First-principles data

Calculations on CoCuAl5 (Cm) (+1.2% uniaxial strain along [010]) with DFT-LDA yield a volume of 14 Å³/atom. Calculations on GaAl2BAs4 (Cm) with DFT (PBE) yield a lattice constant a of 27.12 Å, a lattice constant b of 3.803 Å, a lattice constant c of 6.721 Å, a density of 4.165 g/cm³, a mean distance to the nearest neighbour of 2.317 Å and a β of the conventional cell of 92.77 °. With MACE-MPA-0 (machine-learned potential), we obtain for Ta<sub>2</sub>VMn (No. 10) a formation energy of 0.0 eV/atom. With HSE06 hybrid DFT, we obtain for TiSiC<sub>2</sub> (No. 156) (-0.8% biaxial strain in the (11-20) plane) a calculated band gap of 1.7 eV.